LDA gives orthorhombic MgAgCu (Imma, #74) a density of states within about 0.2 eV of the Fermi level of 0.391 states/eV per atom.

PET-OMat-S (machine-learned potential) gives cubic Ba2TiSnO6 (Fm-3m, #225) ((001) in-plane biaxial strain of -1.2%) a volume of 14 Å³ per atom.